First-principles data

Task: estimate the PBEsol result for cubic LiNbCoAl (F-43m) (uniaxially strained by -0.8% along [110]).
Answer: onset of the high-absorption region (α ≥ 10/μm) 1.232 eV, reflectivity at 589 nm 67.67 %, RI at 589 nm 5.291, k at 589 nm 5.087, RI at 193 nm 1.639 and k at 193 nm 2.528

Q: What does HISS give for NiRh7Pd2 (C2) (+1.6% biaxial strain in the (001) plane)?
A: The net spin moment is 1.19 μ_B/atom.

Task: estimate the PET-OMat-S (machine-learned potential) result for tetragonal Pt5AgSi (P4/mmm).
Answer: bulk modulus 196 GPa

Task: estimate the AM05 result for monoclinic Nb2SeS (Cm).
Answer: density of states within about 0.4 eV of the Fermi energy 0.642 states/eV per atom

Task: estimate the PET-OMat-S (machine-learned potential) result for orthorhombic Cr4FeCoAl6 (Amm2) (remark: not the ground state).
Answer: modulus of rigidity (Hill average) 74.37 GPa, E_VRH 189.3 GPa, Poisson's ratio (Hill) 0.273, speed of sound (longitudinal, polycrystalline) 6.817 km/s, transverse sound velocity vt of the polycrystalline aggregate 3.812 km/s and Debye temperature from elastic wave velocities 535.9 K

Task: estimate the DD-RSH-CAM result for rhombohedral CaLi4Sb2 (R-3m).
Answer: calculated Eg (direct) 2.178 eV

Q: What does LDA give for rhombohedral Sc4InAl2N7 (R-3m) (remark: doubtful: it includes the strain energy of another functional's geometry)?
A: The E_form is -1.92 eV/atom.

Q: What does PET-OMat-S (machine-learned potential) give for tetragonal Ti3TaCoAl5 (P4mm) (remark: without LO-TO splitting)?
A: The highest optical phonon frequency at Γ is 355 cm-1.

Q: What does HSE06 give for chalcopyrite-type CuPN2 (under biaxial strain of +2.4% in the (001) plane)?
A: The out-of-plane strain ε⊥ for the (001) orientation is -2.452 %.

Q: What does B3LYP give for Sn2SeTe (Cm) (+1% uniaxial strain along [100])?
A: The calculated electronic band gap is 1.14 eV.

Q: What does MACE-MPA-0 (machine-learned potential) give for HfTiFe3Sb2 (R3m)?
A: The E_form is -0.35 eV/atom.

Task: estimate the PBEsol result for Ag5CoAl4 (P4/mmm).
Answer: crystallographic density Dx 7.551 g cm⁻³, mean nearest-neighbour (NN) spacing 2.691 Å, lattice parameter along the a axis 3.291 Å, c lattice constant 14.34 Å and ⟨dNN⟩ (Ag site, 8-fold coordination) 2.735 Å

Q: What does HSE06 give for hexagonal Hf2N2Se (P6_3/mmc)?
A: The lattice parameter along the a axis is 3.599 Å, the c lattice constant is 13.11 Å, the crystallographic density Dx is 10.48 g cm⁻³, the mean nearest-neighbour (NN) spacing is 2.272 Å and the shortest Hf nearest-neighbor distance is 2.120 Å.

Q: What does HSE06 give for tetragonal TaCo (P4/mmm) (remark: doubtful: a missing or small moment may come from starting with too little spin, or none)?
A: The density of states within about 0.2 eV of the Fermi energy is 0.739 states/eV per atom and the Fermi velocity averaged over the Fermi surface is 5.687 10⁵ m/s.

Task: estimate the r2SCAN result for Ba3CaTa4Ir4 (I4mm) (+1.6% uniaxial strain along [100]).
Answer: density of states within about 0.4 eV of the Fermi energy 0.803 states/eV per atom, energy relative to the unstrained structure 2.145 meV/atom and axial stress under uniaxial loading (tensile positive) 1.698 GPa

Q: What does PBEsol give for orthorhombic PbV5Ge6 (C222) (lattice parameters set to PbSi5Ge6 values)?
A: The density of states within about 0.4 eV of the Fermi energy is 1.141 states/eV per atom, the degree of spin polarisation around EF is 30.49 % and the largest local magnetic moment (spin contribution) is 1.907 μB.